We ran r2SCAN+rVV10 on Hf3CeO8 (P-1) and found that its ρ is 9.27 g/cc, its energy relative to competing phases is 64 meV per atom and its energy of cohesion is 7.71 eV atom⁻¹.
Experimentally, RuAl (Pm-3m) has a density of 7.95 g/cm³ (B2). When B2 RuAl (Pm-3m) is calculated with r²SCAN, the ρ is 7.98 g/cc, the energy relative to competing phases is -74 meV per atom and the DOS at the Fermi level is 0.78 per eV per atom.
When CdGeAsP (I212121) is calculated with Boltzmann equation in r2SCAN, the relative coherence contribution to the lattice thermal conductivity at 300 K (BTE, r2SCAN) is 0.75 %, the r2SCAN Boltzmann-transport lattice thermal conductivity anisotropy (highest/lowest direction) at 300 K is 1.10, the smallest principal value of the lattice thermal conductivity tensor at 300 K from the Boltzmann transport equation with r²SCAN is 7.85 W/(m K), the average phonon linewidth-to-frequency ratio at 300 K from the Boltzmann transport equation with r2SCAN is 1.04 % and the average κ_L (r2SCAN, 300 K) is 8.3 W/(m K).
We ran HSE on Ag2ZnGeS4 (Pc) (carriers: electrons) and found that its m_e* (HSE06, lightest direction) is 0.20 m_0, its m_e* (HSE06, heaviest direction) is 0.23 m_0, its assured electron DOS mass m_de calculated with the HSE06 hybrid functional is 0.21 m_0, its n-type Fermi surface complexity factor N_v*K* from HSE06 is 0.9, its assured Fermi surface complexity factor for electrons from HSE06 is 0.9 and its smallest HSE06 direct gap between the first and second conduction bands near the band edge is 0.89 eV.
When GaGeO3 (P-31m) is calculated with PBEsol, with HSE06's band energies, the acoustic phonon contribution to electron resistivity (to the nearest 5%) is 5 %, the electron momentum scattering time is 41 fs, the best-axis electron mobility from a full-matrix-element calculation is 240 cm² V⁻¹ s⁻¹, the abs(S) at n_e = 10¹⁸ cm⁻³ (same model) is 290 μV/K, the n-type density-of-states effective mass from HSE06 bands is 0.30 m_0 and the basal-plane electron mobility (tetragonal, trigonal or hexagonal crystal) is 240 cm² V⁻¹ s⁻¹.
In experiments on Nb3LaO9 (perovskite), the band gap is 3.22 eV. When Nb3LaO9 (C2/m) is calculated with HSE, the calculated VBM–CBM gap is 3.33 eV.
We ran Eliashberg theory (on r2SCAN's linear response, with PBEsol's spin-orbit correction) on NbTa3B (Cmcm) (spin-orbit: if heavy) and found that its r2SCAN superconducting transition temperature from isotropic Eliashberg theory including any spin-orbit correction is 4.2 K, its r2SCAN superconducting critical temperature from the anisotropic Eliashberg equations with any spin–orbit coupling (SOC) correction applied is 4.5 K, its electron-phonon coupling constant λ is 0.70, its logarithmic average phonon frequency ω_log in r2SCAN, including any spin-orbit correction is 14.4 meV, its Sommerfeld coefficient γ (r2SCAN, SOC-corrected where applicable) is 16.16 mJ/(mol K²) and its clean-limit London penetration depth (r2SCAN, with any spin-orbit correction) is 43 nm.
We ran r²SCAN on Ga9Pd2Dy3 (Immm) and found that its heat of formation is -0.72 eV atom⁻¹.
When Zn2Mg3Ba (P6/mmm) (spin-orbit: if heavy) is calculated with r²SCAN, the intrinsic (phonon-limited) resistivity along the easy transport direction at 300 K is 15.77 μΩ-cm, the ratio of the resistivity along the least conductive direction to that along the most conductive is 1.81, the phonon contribution to the resistivity at 77 K from Ziman's formula with the r2SCAN functional and any spin-orbit coupling (SOC) correction is 4.34 μΩ-cm, the (1/ρ)(dρ/dT) of the phonon-limited resistivity at 300 K in r2SCAN with any SOC correction is 0.351 % per K, the electron Drude lifetime τ_D at T = 300 K from r2SCAN, with spin–orbit correction if any is 8.1 fs and the r²SCAN intraband plasma frequency with spin-orbit coupling correction, if any is 5.19 eV.
When ZnHf3N (Cmcm) is calculated with r2SCAN, with independent particles, the film k at 365 nm is 2.01 and the Re(ñ) of the film at 365 nm is 2.39.
We ran r2SCANh on SnLi2SiS4 (Cm) and found that its calculated VBM–CBM gap is 2.96 eV.
When monoclinic gallium(II) telluride (C2/m) is calculated with G₀W₀@HSE06 with spin-orbit coupling, the E_inv (G0W0, negative for inverted bands) is 2.03 eV and the energy margin of the topological classification (G0W0) is 2.03 eV.
We ran r2SCAN+U on a Ni2Te3O8(1 1 0) slab (C2/c) and found that its surface energy γ is 0.44 J/m².
When a Sc6CP2(1 0 0) slab (P21/c) is calculated with r²SCAN, the surface energy γ is 1.23 J/m².
We ran optB86b-vdW on In2Li3 (R-3m) and found that its magnetization M is 0.00 μ_B/atom.
When MgSn2O3 (Pnma) is calculated with r²SCAN, the heat of formation is -1.83 eV atom⁻¹.